## orthorhombic Zr3HfO8 (space group Pmm2), neutral oxygen vacancy defect (site 6 of 6), supercell size: 24 atoms
PBEsol results
maximum atomic displacement in the host lattice: 0.093 angstrom